First-principles data

compound, symmetry, case, method, remark, result
Ga4InAu3Ba2, "P-4m2, No. 115", "neutral antisite Ga on the Au sublattice (GaAu) (5-fold site), 30-atom simulation cell", HSE, -, DOS near EF (about ±0.4 eV) 0.396 states/eV per atom
GeSiC, Cm, "B substituting for C (site 1 of 2), 1 in 12", GGA-PBEsol, -, DOS near EF (about ±0.4 eV) 0.162 states/eV per atom
Ti2NbRu6Al3, C2/m, -, r2SCAN+rVV10, -, DOS near EF (about ±0.4 eV) 0.670 states/eV per atom
Ni3CoCa2As4, "C222, No. 21", "Pd replacing Ni (PdNi) (4-fold site), sublattice concentration 1/9", r2SCAN+rVV10, -, DOS near EF (about ±0.4 eV) 0.463 states/eV per atom; near-EF spin polarization -9.23 %; total spin moment per cell 5.416 Bohr magnetons; maximum local spin moment 1.579 Bohr magnetons
Al7Ni4Co3, "P4mm, No. 99", -, LAK, "doubtful: a missing or small moment may come from starting with too little spin, or none", DOS near EF (about ±0.4 eV) 0.469 states/eV per atom
ordered Hf0.5Zr0.5V2, "F-43m, No. 216", "Mo replacing Hf (Mo_{Hf}), sublattice concentration 1/4", GGA-PBEsol, -, DOS near EF (about ±0.4 eV) 1.646 states/eV per atom
InPt5Ge, "P4/mmm, No. 123", -, MS-PBEl, -, DOS near EF (about ±0.4 eV) 0.461 states/eV per atom
HfNb2VC4, I4/mmm, "neutral Hf vacancy, 32-atom cell", HSE, -, DOS near EF (about ±0.4 eV) 0.267 states/eV per atom